First-principles data

NH<sub>2</sub>/NH-terminated amorphous Si<sub>3</sub>N<sub>4</sub> (4.3 NH<sub>2</sub>/nm², 4.3 NH/nm²), reaction N-H* + ZrCp(NMe2)3 → N-Zr(C5H5)(NMe2)2* + HNMe2 (ZrCp(NMe2)3 = (cyclopentadienyl)tris(dimethylamido)zirconium), 1.16 nm² slab cell, gas phase at 10 Pa by transition-state theory on ωB97M-V//r2SCAN+rVV10 (remark: r2SCAN+rVV10 missed its lab check on sticking probabilities; its edge-sharing tetrahedra may be unusually reactive; one patch of a glass that a learned potential made; the slab has a lower form) → lg(r<sub>net</sub> / s⁻¹) per site, competing pathways excluded, T = 150 °C 3.3, lg(r<sub>net</sub> / s⁻¹) per site, competing pathways excluded, T = 250 °C 1.9, lg(r<sub>net</sub> / s⁻¹) per site, competing pathways excluded, T = 350 °C 0.9, lg(r<sub>net</sub> / s⁻¹) per site, competing pathways excluded, T = 450 °C 0.2
bare W(110), reaction C6H6 → C6H5* + H* (by C-H scission), 1.13 nm² cell, gas at 10 Pa by transition-state theory on rev-vdW-DF2//r2SCAN+rVV10 (remark: this method missed its lab check on sticking probabilities; assumes that the H is carried off) → lg(r<sub>net</sub> / s⁻¹) per site, competing pathways excluded, T = 150 °C 4.3, lg(r<sub>net</sub> / s⁻¹) per site, competing pathways excluded, T = 250 °C 4.4, lg(r<sub>net</sub> / s⁻¹) per site, competing pathways excluded, T = 350 °C 4.4, lg(r<sub>net</sub> / s⁻¹) per site, competing pathways excluded, T = 450 °C 4.3
methylated amorphous SiO2 (a model of SiOCH), with 2.8 Si-CH3 and 1.4 OH per nm², reaction [CHO2]* + Ru(EtCp)2 → EtCp* + [CHO2]Ru(EtCp) (Ru(EtCp)2 = bis(ethylcyclopentadienyl)ruthenium) at a full inhibitor layer of HCOOH (bound by HCOOH + OH* → CHO2* + H2O; 1.4 per nm²), less one molecule per cell,, 1.45 nm² cell, gas at 10 Pa by transition-state theory on optB88-vdW//r2SCAN+rVV10 (remark: not checked against measurements; from a constrained structure, not a true saddle; one patch of a glass that a learned potential made; the slab may have a lower form; with estimated vibrations) → lg(r<sub>net</sub> / s⁻¹) per site, competing pathways excluded, T = 150 °C -30.2, lg(r<sub>net</sub> / s⁻¹) per site, competing pathways excluded, T = 250 °C -24.6, lg(r<sub>net</sub> / s⁻¹) per site, competing pathways excluded, T = 350 °C -20.8
clean (0001) surface of ruthenium, reaction Hf(NMe2)4 → Hf(NMe2)3* + NMe2* (Hf(NMe2)4 = tetrakis(dimethylamido)hafnium) at a full inhibitor layer of bis(dimethylamino)dimethylsilane (bound by SiMe2(NMe2)2 → SiC6H17N2* + ½ H2; 1.9 per nm²), 1.57 nm² slab cell, gas phase at 10 Pa by transition-state theory on r2SCAN+rVV10 (remark: not checked against measurements; from a constrained structure, not a true saddle; the final products' energy is unknown; the inhibitors move aside, over an unknown barrier; with estimated vibrations) → lg(r<sub>net</sub> / s⁻¹) per site, competing pathways excluded, T = 150 °C -27.3, lg(r<sub>net</sub> / s⁻¹) per site, competing pathways excluded, T = 250 °C -23.4, lg(r<sub>net</sub> / s⁻¹) per site, competing pathways excluded, T = 350 °C -20.7